DFT results

| Compound | Symmetry | System | Method | Result |
|---|---|---|---|---|
| GaPOS3 | P1 | uniaxial [001] strain of +2.4%, laterally clamped | r2SCAN+rVV10 | total energy per atom referenced to zero strain 1.803 meV per atom; σ (uniaxial, tension positive) 1.169 GPa |
| 3R-MoS2 | R3m | -1% uniaxial deformation along [1-100] | LDA+SOC | total energy per atom referenced to zero strain 1.210 meV per atom; σ (uniaxial, tension positive) -2.302 GPa |
| Mo2SSe2Te | Pm | +2% biaxial strain in the (001) plane | DFT-LDA | total energy per atom referenced to zero strain 10.23 meV per atom; mean biaxial stress (tension positive) 4.122 GPa |
| Be3ZnSe4 | P-43m | (110) plane strained biaxially by +1.5% | PET-MAD-S 1.6 (machine-learned potential) | total energy per atom referenced to zero strain 4.167 meV per atom; mean biaxial stress (tension positive) 2.346 GPa |
| CdSnSiO5 | C2/c | uniaxial [001] strain of -2.4%, laterally clamped | DFT (PBEsol) | total energy per atom referenced to zero strain 4.463 meV per atom; σ (uniaxial, tension positive) -4.967 GPa |
| GaBP2 | R3m | +3% biaxial strain in the (0001) plane | optPBE-vdW | total energy per atom referenced to zero strain 19.11 meV per atom; mean biaxial stress (tension positive) 5.966 GPa |
| SO3 | P2_1/c | under biaxial strain of +3% in the (010) plane, other dimensions fixed | r2SCAN+D3(BJ) | total energy per atom referenced to zero strain 1.788 meV per atom; mean biaxial stress (tension positive) 0.667 GPa |
| TlPF6 | R-3m | (0001) plane strained biaxially by +1.6% | optB88-vdW | total energy per atom referenced to zero strain 1.427 meV per atom; mean biaxial stress (tension positive) 1.034 GPa |
| powellite (CaMoO4) | - | (001) plane strained biaxially by -2% | r2SCAN meta-GGA | total energy per atom referenced to zero strain 6.216 meV per atom; mean biaxial stress (tension positive) -4.002 GPa |
| HfTiSi2S8 | I-4m2 | -1.5% uniaxial deformation along [100] | r2SCAN meta-GGA | total energy per atom referenced to zero strain 1.911 meV per atom; σ (uniaxial, tension positive) -2.083 GPa |
| Li2O | Fm-3m | (110) plane strained biaxially by +1.6% | rigid-ion Morse (force field) | total energy per atom referenced to zero strain 2.832 meV per atom; mean biaxial stress (tension positive) 3.380 GPa |
| wurtzite MgSe | P6_3mc | uniaxial [1-100] strain of +2.25%, laterally clamped | PET-OMat-S+D3(BJ) (machine-learned potential) | total energy per atom referenced to zero strain 2.819 meV per atom; σ (uniaxial, tension positive) 1.546 GPa |
| β-Al2TiO5 | Cmcm | +2.4% uniaxial deformation along [010] | MACE-MPA-0 (machine-learned potential) | total energy per atom referenced to zero strain 5.068 meV per atom; σ (uniaxial, tension positive) 6.421 GPa |
| Al4P2AsSb | Amm2 | +0.75% biaxial strain in the (001) plane | rSCAN | total energy per atom referenced to zero strain 0.935 meV per atom; mean biaxial stress (tension positive) 0.881 GPa |
| BaSnF6 | R-3m | +2% uniaxial deformation along [11-20] | r2SCAN+SOC | total energy per atom referenced to zero strain 1.319 meV per atom; σ (uniaxial, tension positive) 1.373 GPa |
| Mg3Cd3Se5Te | P3m1 | -0.8% uniaxial deformation along [0001] | vdW-DF2 | total energy per atom referenced to zero strain 0.353 meV per atom; σ (uniaxial, tension positive) -0.426 GPa |
| Pb5Se4Te | R-3m | (0001) plane strained biaxially by +2% | r2SCAN meta-GGA | total energy per atom referenced to zero strain 5.276 meV per atom; mean biaxial stress (tension positive) 1.363 GPa |
| HfZrSi2O8 | I-4 | -2.4% biaxial strain in the (001) plane | DFT (PBEsol) | total energy per atom referenced to zero strain 18.25 meV per atom; mean biaxial stress (tension positive) -12.78 GPa |
| A15 Ta3Au | Pm-3n | -0.5% biaxial strain in the (001) plane | EAM (force field) | total energy per atom referenced to zero strain 0.919 meV per atom; mean biaxial stress (tension positive) -1.563 GPa |
| K2CaH3F | Immm | (001) plane strained biaxially by +0.5% | r2SCAN meta-GGA | total energy per atom referenced to zero strain 0.213 meV per atom; mean biaxial stress (tension positive) 0.348 GPa |
| Ba3In2O6 | I4/mmm | (110) plane strained biaxially by +2% | DFT (PBEsol) | total energy per atom referenced to zero strain 7.896 meV per atom; mean biaxial stress (tension positive) 3.602 GPa |
| AgHg2GaTe4 | I-42m | (001) plane strained biaxially by +1.2% | DFT (PBEsol) | total energy per atom referenced to zero strain 1.166 meV per atom; mean biaxial stress (tension positive) 0.494 GPa |
| InScAl3N5 | R3m | +2.4% uniaxial deformation along [0001] | r2SCAN meta-GGA | total energy per atom referenced to zero strain 7.380 meV per atom; σ (uniaxial, tension positive) 8.094 GPa |
| GeSi7 | P3m1 | (10-10) plane strained biaxially by -0.5% | PET-OMAD-S (machine-learned potential) | total energy per atom referenced to zero strain 0.540 meV per atom; mean biaxial stress (tension positive) -0.873 GPa |
| Cd3Hg2Se5 | R3m | under biaxial strain of +1% in the (10-10) plane, other dimensions fixed | Stillinger-Weber (force field) | total energy per atom referenced to zero strain 2.119 meV per atom; mean biaxial stress (tension positive) 1.197 GPa |
| Ga2Al3N5 | R3m | (0001) plane strained biaxially by -1.2% | PET-OMAD-S (machine-learned potential) | total energy per atom referenced to zero strain 4.366 meV per atom; mean biaxial stress (tension positive) -5.519 GPa |
| CsKAg2ZrS4 | P2 | +2.4% biaxial strain in the (010) plane | PET-OMat-S (machine-learned potential) | total energy per atom referenced to zero strain 4.531 meV per atom; mean biaxial stress (tension positive) 0.996 GPa |
| In2Ga2As3Sb | P3m1 | +1.6% uniaxial strain along [1-100], other dimensions held | r2SCAN+D3(BJ)+SOC | total energy per atom referenced to zero strain 2.120 meV per atom; σ (uniaxial, tension positive) 1.560 GPa |
| NaCaLaBr6 | P3 | (11-20) plane strained biaxially by -0.75% | PET-OMat-S (machine-learned potential) | total energy per atom referenced to zero strain 0.440 meV per atom; mean biaxial stress (tension positive) -0.330 GPa |
| In2Al2PAs3 | P-4m2 | under biaxial strain of +2% in the (110) plane, other dimensions fixed | r2SCAN meta-GGA | total energy per atom referenced to zero strain 9.219 meV per atom; mean biaxial stress (tension positive) 2.842 GPa |
| Sc2AlF9 | P-3m1 | -2.4% biaxial strain in the (0001) plane, other dimensions held | r2SCAN meta-GGA | total energy per atom referenced to zero strain 13.00 meV per atom; mean biaxial stress (tension positive) -6.222 GPa |
| InGa3P3As | R3m | (0001) plane strained biaxially by -0.5% | DFT (PBEsol) | total energy per atom referenced to zero strain 0.562 meV per atom; mean biaxial stress (tension positive) -0.825 GPa |